First-principles data

With HSE06, we obtain for the P–vacancy pair (E center) (Vac_Ge–P_Ge) in Ge a pairing energy (p-type limit, EF = Ev, positive = bound) of 0.64 eV, a pairing energy (EF = Ev + Eg/2, positive = bound) of 0.99 eV, a pairing energy (n-type limit, EF = Ec, positive = bound) of 1.28 eV and a pairing energy (neutral defects, positive = bound) of 1.39 eV. Calculations on interstitial H (H_i) in RbNa2BO3 (Pmmn) with r2SCAN with HSE06 band edges yield a (1+/0) charge transition level above the VBM of 2.90 eV and a (1+/0) charge transition level below the CBM of 1.95 eV. With r2SCAN+rVV10, we obtain for the (001) facet of SrAu2SiSe4 (I222) (2 Se termination above SrAu2Si, from the bulk band edges) a valence band maximum below the vacuum level of 5.43 eV. Calculations on Ru migration by the vacancy mechanism in Mo (Im-3m) (bcc, on Mo's site, paired with a vacancy of Mo) with r2SCAN yield a barrier to long-range migration in three dimensions of 1.34 eV, a peak energy of the highest guest-atom jump of 1.23 eV, an activation energy for diffusion of 3.99 eV, an E_f^vac of 3.07 eV and a vacancy–solute binding energy (positive values indicate attraction) of 0.42 eV.